Calculated properties

SrMg₂Ti₂O₇ (Imm2)
functional: DD-RSH-CAM
theoretical energy gap: 5.20 eV